First-principles data

amorphous HfO2 with 6.7 OH/nm², reaction [C6H6N]* + Hf(MeCp)2Me2 → Me* + [C6H6N]Hf(MeCp)2Me (Hf(MeCp)2Me2 = dimethylbis(methylcyclopentadienyl)hafnium) at a full inhibitor layer of aniline (bound by aniline + OH* → C6H6N* + H2O; 4.2 per nm²), less one molecule per cell,, 10 Pa gas pressure, 1.19 nm² cell by transition-state theory on ωB97M-V//r2SCAN+rVV10 (remark: not checked against measurements; from a constrained structure, not a true saddle; one patch of a glass that a learned potential made; with estimated vibrations) → k_B T² d ln k/dT for the reaction from the adsorbed state at 250 °C 1.63 eV, base-10 logarithm of the unimolecular rate constant from the adsorbed state in s⁻¹ at 250 °C -4.4, log10 of the rate constant of the reverse reaction in s⁻¹ at 250 °C -0.2, base-10 logarithm of the reactive sticking coefficient, 250 °C -14.4
amorphous SiO2 with 4.1 OH/nm², reaction [C5H13O2Si]* + Mo(CO)6 → [C5H13O2Si]Mo(CO)5* + CO at a full inhibitor layer of trimethoxy(propyl)silane (bound by Si(nPr)(OMe)3 + H* → SiC5H13O2* + CH4O; 2.8 per nm²), 10 Pa gas pressure, 1.45 nm² cell by transition-state theory on rev-vdW-DF2//r2SCAN+rVV10 (remark: not checked against measurements; one patch of a glass that a learned potential made; the slab has a lower form; with estimated vibrations) → k_B T² d ln k/dT for the reaction from the adsorbed state at 250 °C 1.70 eV, base-10 logarithm of the unimolecular rate constant from the adsorbed state in s⁻¹ at 250 °C -4.3, log10 of the rate constant of the reverse reaction in s⁻¹ at 250 °C 9.6, base-10 logarithm of the reactive sticking coefficient, 250 °C -17.5
bare Ru(0001), reaction Ru(EtCp)2 → C14H17Ru* + H* (by C-H scission; Ru(EtCp)2 = bis(ethylcyclopentadienyl)ruthenium) at a full inhibitor layer of benzenethiol (bound by PhSH → C6H5* + S* + ½ H2; 1.9 per nm²), 1.57 nm² cell, gas at 10 Pa by transition-state theory on r2SCAN+rVV10 (remark: not checked against measurements; an unconfirmed saddle; the inhibitors move aside, over an unknown barrier; with estimated vibrations) → k_B T² d ln k/dT for the reaction from the adsorbed state at 250 °C 3.11 eV, log10(ν / s⁻¹) of the reaction out of the adsorbed state at 250 °C 12.8, base-10 logarithm of the unimolecular rate constant from the adsorbed state in s⁻¹ at 250 °C -17.2, log10 of the rate constant of the reverse reaction in s⁻¹ at 250 °C -3.1, base-10 logarithm of the reactive sticking coefficient, 250 °C -27.7
clean TiN(100) surface, reaction [C5H7O2]* + Mo(PhEt)2 → [C5H7O2]Mo(PhEt)* + PhEt (Mo(PhEt)2 = bis(ethylbenzene)molybdenum) at a full inhibitor layer of acetylacetone (enol) (bound by Hacac → C5H7O2* + ½ H2; 3.4 per nm²), 10 Pa gas pressure, 1.78 nm² cell by transition-state theory on optB88-vdW//r2SCAN+rVV10 (remark: not checked against measurements; a higher saddle may lie on the way; from a constrained structure, not a true saddle; with estimated vibrations) → k_B T² d ln k/dT for the reaction from the adsorbed state at 250 °C 4.24 eV, base-10 logarithm of the unimolecular rate constant from the adsorbed state in s⁻¹ at 250 °C -28.0, base-10 logarithm of the reactive sticking coefficient, 250 °C -39.0